Calculated properties

Q: What does PET-MAD-S 1.6 (machine-learned potential) give for orthorhombic La₄Cu₃Ge [#25] (biaxial ε∥ = +1.6%, (001) plane)?
A: The volume is 25.5 Å³ per atom.

Q: What does HSE06 give for monoclinic HfTaPd₁₀ [#12]?
A: The energy of formation is -0.66 eV per atom.